Calculated properties

r2SCAN+rVV10 gives Pca2₁ HfO$_{2}$ with Sc on 12.5% and W on 6.25% of the cation sites (zero pressure, one Hf$_{26}$Sc$_{4}$W$_{2}$O$_{64}$ SQS) a Bader charge of Sc (average) of 2.14 e, a Bader charge of Hf (average) of 2.73 e, a Bader charge of W (average) of 3.13 e and a Bader charge of O (average) of -1.34 e. r2SCAN+rVV10 predicts that Sc-doped polar orthorhombic HfO$_{2}$ (Pca2₁) with Sc on 6.25% of cation sites and charge-compensating vacancies on 1.56% of O sites (ε$_{xx}$ = ε$_{yy}$ = +3% referred to the polar phase's (001) plane, this phase's own lowest-energy orientation, one SQS realization, Hf$_{30}$Sc$_{2}$O$_{63}$) has a Bader charge of Sc (average) of 2.12 e, a Bader charge of Hf (average) of 2.73 e and a Bader charge of O (average) of -1.37 e.